Simulation summary

formula  symmetry  theory  energy of mixing from FePt4 and FePd4 in the I4/m structure [meV/atom]  Poisson's ratio (Hill average)  longitudinal speed of sound in a polycrystal [km/s]  transverse speed of sound in a polycrystal [km/s]  elastic Debye temperature [K]
FePdPt3  No. 8  PBEsol  -10.31  0.347  4.524  2.187  301.0